Calculated properties

At the r²SCAN level, the Mg2SnO4(001) surface in P4122 (outermost layer half a layer of Mg, subsurface MgSnO4, from the bulk band edges) shows an electron affinity (EA) of 2.81 eV.
At the r²SCAN level, a dilute Cu solute in CaLaCo4B4 in P4/mmm (remark: it replaces Co; with a chemical potential of -0.12 eV for the replaced atom) shows a ΔH_sol (elemental solute reference) of 1.03 eV.
According to r²SCAN, a self-trapped hole polaron in orthorhombic Ca2Sn (remark: no self-trapped carrier was found) has a self-trapping energy of 0.00 eV.
According to r²SCAN, the ordered Zr0.125Ti0.875N(111) surface in Fm-3m (outermost layer half a layer of Ti, subsurface 4 N) has an average surface energy of the two slab faces of 3.21 J m-2 and an azimuthally averaged mean surface stress (tensile > 0) of -0.8 N/m.
At the r²SCAN+rVV10 with HSE06 band edges level, N_Se in Si2Se in Cmcm (in the growth that favours it most) shows a formation energy ΔEf with the Fermi level at the center of the bandgap of 2.47 eV.
At the r²SCAN level, the GaTaO4(010) surface in Cmmm (outermost layer O, subsurface GaTaO2, from the bulk band edges) shows a VBM depth below vacuum of 7.50 eV.
According to HSE, Rb on Pd's site in Rb2Pd3Se4 in Fddd (site 8a at 0.12 0.12 0.12) has a trap level Et − Ev (0/-1) of 0.59 eV and a trap depth Ec − Et (0/-1) of 1.03 eV.
At the r²SCAN with HSE06 band edges level, Mg_Y in SrYF5 in C2/c (in the growth that favours it most) (remark: further charges may be stable) shows a formation energy ΔEf with the Fermi level at the center of the bandgap of -0.77 eV.
According to r²SCAN with HSE06 band edges, N_O in Zr3GeO8 in I-42m (site 8i at 0.21 0.21 0.41, in the growth that favours it most) (remark: further charges may be stable) has a formation energy ΔEf with the Fermi level at the center of the bandgap of 2.18 eV.
At the r²SCAN with HSE06 band edges level, F_S in AgMg2GaS4 in I-42m shows a ZPL position for hole capture by a center of charge -1 of 1.99 eV, a Franck-Condon shift dFC for capture of a hole by a center of charge -1 of 0.78 eV, a mean energy of the phonons coupled to hole capture by a centre of charge -1 of 24 meV, a classical activation energy for non-radiative capture of a hole by the defect with charge -1 of 0.47 eV, an Eem (radiative h⁺ capture, initial charge -1) of 1.21 eV and a FWHM at 300 K of the luminescence from hole capture by a centre of charge -1 of 0.49 eV.
At the r²SCAN+rVV10 level, the CuPt-ordered InSb0.5As0.5(0001) surface (outermost layer Sb, subsurface In and, on the other side, outermost layer In, subsurface As) shows an average surface energy of the two slab faces of 0.97 J m-2 and an azimuthally averaged mean surface stress (tensile > 0) of 0.6 N/m.
According to r²SCAN+rVV10, the Cu2GeTe3(011) surface in Imm2 (outermost layer Te, subsurface Ge) has a WF of 5.29 eV.